Within HSE06, interstitial Pd in BiSbTe3 (P2/m) (an ordered alloy) is found to have a nearest-neighbor Pd-Te distance (charge state 0) of 2.66 Å. Within HSE06, Pd on Mo's site in 2H-MoTe2 (P63/mmc) (remark: this charge state isn't settled) is found to have a nearest-neighbor Pd-Te distance (charge state +1) of 2.66 Å, an off-center displacement of Pd (charge state +1) of 0.29 Å, a nearest-neighbor Pd-Te distance (charge state 0) of 2.67 Å, an off-center displacement of Pd (charge state 0) of 0.04 Å, a nearest-neighbor Pd-Te distance (charge state -1) of 2.66 Å and an off-center displacement of Pd (charge state -1) of 0.10 Å.